We ran PET-MAD-S 1.6 (machine-learned potential) on CHfN₂Nb₂ in Imm2 (+1.2% [010] uniaxial strain) and found that its strain energy is 2.518 meV atom⁻¹ and its uniaxial normal stress (compression negative) is 5.928 GPa.
We ran DFT-PBEsol on Al₄InN₅ in R3̄m ((0001) plane strained biaxially by -1.5%) and found that its static dielectric constant κ is 20.5.